Simulation summary

| Compound | Space group | Theory | Result |
|---|---|---|---|
| aluminum on (110)-oriented silicon capped with 3 atomic layers of AlP | - | PBEsol | log10 of the midgap density of states 13.17 per eV and cm²; work of separation 2.05 J/m2 |
| mercury(II) metavanadate | C2/m | r2SCAN+rVV10 | magnetic moment 0.00 μ_B/atom |
| fluorite protactinium dioxide (331) | - | PBE | surface formation energy 1.12 J/m2 |
| ZnGaAsBr | P63/mmc | r2SCAN+rVV10 | magnetic moment 0.00 μ_B/atom |